formula  space group  theory  remark  ΔH_mix relative to MgZnTe2 (P3m1) and MgCdTe2 (P3m1) [meV per atom]
Mg3Zn2CdTe6  P31m  PBEsol+D3  doubtful: it includes the strain energy of another functional's geometry  -4.159